First-principles data

Crystal & Space group & Functional & Result & experiment \\
\hline
BaCdS2O8 & No. 147 & DFT-HSE06 & formation energy -1.89 eV/atom & - \\
Ru6UGdC2 & No. 225 & DFT-r2SCAN & net magnetic moment 0.78 μB/atom & - \\
Ag3SrBa2P3 & No. 189 & HSEsol & volume 24.6 Å³/atom & - \\
AgPdTb2 & No. 225 & DFT-PBE & density 9.58 g/cm³; energy above competing phases 36 meV/atom; states at Fermi level 0.74 per eV per atom & - \\
BiN & No. 129 & r2SCAN+rVV10 & density 9.54 g/cm³; energy above competing phases 551 meV/atom; cohesive energy 3.14 eV/atom & - \\
FeNaIO6 & No. 149 & DFT-r2SCAN & volume 12.3 Å³/atom & - \\
Co3V & No. 225 & DFT-r2SCAN & largest atomic moment 2.02 μB; magnetisation 1.30 T; size of the spin polarisation at Fermi level 48 %; lead of parallel spins over the best other order 28 meV per magnetic atom & - \\
Bi2O3 & No. 167 & r2SCAN+rVV10 & theoretical band gap 2.48 eV & Bi2O3 (β): band gap 2.75 eV (powder, particles about 150 nm) \\
BiTh2 & No. 129 & r2SCAN+rVV10 & shear modulus 22 GPa; Young's modulus 61 GPa & - \\
Fe2La2Na2Cl3 & No. 164 & DFT-PBE & density 4.27 g/cm³; energy above competing phases 0 meV/atom; cohesive energy 3.96 eV/atom; states at Fermi level 0.30 per eV per atom & - \\
Tl3Cs2I6Br & No. 99 & r2SCAN+rVV10 & formation energy -0.98 eV/atom & - \\
Re2ThSi2 & No. 139 & DFT-r2SCAN & formation energy -0.51 eV/atom & - \\